At the r2SCAN-D4/SMD//B3LYP-D4 level, the reaction of the MoO3 model cluster MoO2(OH)-OMoO2OH with HF2⁻ and NH4⁺ in water that breaks the Mo–O bond (3 additional explicit water molecules, 1 M preassociated etchant, incoming ligand binds to the metal first) (remark: this method missed its lab check; the change with temperature is unreliable; the metal has fewer neighbors than in many solids, so may react far more easily than its film; the metal may hold too few waters; ωB97M-V's barriers on metals are below measured ones; forms with a further bridge, which can be much lower, were left out) shows a log10 of the per-bond transition state theory rate in s⁻¹ at 80 °C with 1 M preformed etchant complex of 9.9.
According to r2SCAN+rVV10, one H2O molecule in borophosphosilicate glass with three B and two P to 14 Si (modelled as Si28B6P4O75) (at one cell's bottleneck, in a ring of 6 Si, 3 B, 1 P and 10 O atoms, centred 1.98 Å from the nearest atom of the undisturbed glass, closest contact H to O 1.77 Å) (remark: the glass is a bond-switching model) has a hop distance over the barrier of 3.4 Å, a max. net displacement of a matrix atom in the diffusion jump of 0.7 Å, an Em of that single hop from its higher-energy site (coarser settings) of 0.47 eV and a barrier height of that single hop above the lower of its two minima, at coarser numerical settings of 0.63 eV.